First-principles data

LDA (VWN) predicts that Cs2SrF4 [I4/mmm] (at 2 GPa) has a calculated smallest direct gap of 5.632 eV.
DFT-HSE06 gives AsInO$_4$ [I$\bar{4}$] (lattice fixed to that of InPO$_4$) a calculated smallest direct gap of 5.163 eV.
WC gives O$_2$SeY$_2$ [P$\bar{3}$m1] (uniaxial [11$\bar{2}$0] strain of -1%) a calculated smallest direct gap of 2.294 eV.
DSH gives CsF$_4$TlZn [I4mm] a calculated smallest direct gap of 7.603 eV.
DFT-HSE06 gives Ge5SSeTe3 [Cm] ((001) plane strained biaxially by -1%) a calculated smallest direct gap of 0.976 eV, an energy relative to the unstrained cell of 0.971 meV/atom and a mean in-plane stress, positive in tension of -0.618 GPa.
DFT-PBEsol gives CsScSeTe [R3m] a calculated smallest direct gap of 1.333 eV.
DFT-PBEsol gives AsBiO$_6$RaSr [R3] a calculated smallest direct gap of 2.314 eV.
DFT-HSE06 gives MgZn4Se2Te3 [I-4m2] (-1.2% uniaxial strain along [001]) a calculated smallest direct gap of 2.122 eV, an energy relative to the unstrained cell of 0.476 meV/atom and a uniaxial stress, positive in tension of -0.459 GPa.